Calculations on MoO8Sr2W (I-4, #82) with DFT-r2SCAN (remark: doubtful: it includes the strain energy of another functional's geometry) yield an E_form of -2.84 eV/atom.
In experiments on CdSe (P63mc), the formation enthalpy is -136.4 kJ/mol. With DFT-r2SCAN, we obtain for CdSe (cadmium(II) selenide) (P6_3/mmc, #194) an E_form of -0.61 eV/atom.
With MACE-MPA-0 (machine-learned potential), we obtain for Al2Sn (Fm-3m, #225) an E_form of 0.31 eV/atom.
Calculations on NWZr (P3m1, #156) with DFT-r2SCAN yield an E_form of -0.69 eV/atom.
With PET-OMAD-S (machine-learned potential), we obtain for Ga3AlP4 (P-4m2) an E_form of -0.44 eV/atom.
Calculations on Sc3TiN4 (Pm-3m) with DFT-PBEsol yield an E_form of -2.05 eV/atom.
Calculations on Ni3PdIn2 (P-6m2) with optB86b-vdW yield an E_form of -0.08 eV/atom.
With DFT-r2SCAN, we obtain for C2HfVW (R3m, #160) an E_form of -0.52 eV/atom.
With DFT-r2SCAN, we obtain for TaMo2 (P-3m1) an E_form of -0.11 eV/atom.
Measurements on Ta2Si (I4/mcm) find a formation enthalpy of -127 kJ/mol (298 K). With PET-OMat-S (machine-learned potential), we obtain for Ta2Si (ditantalum silicide) (P-3m1, #164) an E_form of 0.01 eV/atom.
With DFT-PBEsol, we obtain for CsI4K3 (Pm-3m, #221) an E_form of -1.62 eV/atom.
Calculations on CHfMoO (P3m1, #156) with PW91 yield an E_form of -1.03 eV/atom.
Calculations on HfN4NbZr2 (P-6m2, #187) with vdW-DF-cx yield an E_form of -1.80 eV/atom.
With PET-MAD-S 1.6 (machine-learned potential), we obtain for MoVC2 (R-3m) an E_form of -0.24 eV/atom.
With DFT-PBE, we obtain for TiNbC2 (P4/mmm) an E_form of -0.79 eV/atom.
With MS2, we obtain for AlGaInP3 (Imm2, #44) (remark: doubtful: it includes the strain energy of another functional's geometry) an E_form of -0.45 eV/atom.
With DFT-PBEsol, we obtain for MgAgAs-type hafnium nickel stannide an E_form of -0.69 eV/atom.
With DFT (LDA), we obtain for In2N3Sc (P-3m1, #164) (remark: doubtful: it includes the strain energy of another functional's geometry) an E_form of -0.97 eV/atom.
Calculations on HgS2Sn (P-4m2, #115) with PET-OMAD-S (machine-learned potential) yield an E_form of -0.14 eV/atom.
With r2SCAN+D3(BJ), we obtain for CHf3N2 (P-3m1, #164) an E_form of -1.74 eV/atom.
With PET-OMAD-S (machine-learned potential), we obtain for AgHgS (Cmcm, #63) an E_form of 0.10 eV/atom.
With SCAN, we obtain for O8SiSn3 (Immm, #71) an E_form of -2.06 eV/atom.
With DFT-PBE, we obtain for Ag3Fe (Pm-3m, #221) (remark: not the ground state; doubtful: it includes the strain energy of another functional's geometry) an E_form of 0.37 eV/atom.
Calculations on Heusler MgNi2Sn with DFT (LDA) yield an E_form of -0.33 eV/atom.